Simulation summary

| Crystal | System | Functional | Remark | Shortest Cl-Zr bond length between adsorbate and surface [Å] | Shortest B-O bond length between adsorbate and surface [Å] | Shortest H-bond distance r(H···Cl), surface O-H donor [Å] | Largest change in B-Cl bond length on adsorption [Å] |
|---|---|---|---|---|---|---|---|
| BCl3 on hydroxylated m-ZrO2 (-111) with 2.3 on-top OH, 2.3 bridging OH and 2.3 co-adsorbed H2O molecules per nm² | molecular adsorption, coverage 0.75 nm⁻² | r²SCAN+rVV10 | a bond of the surface opens | 2.75 | 1.36 | 2.29 | 0.311 |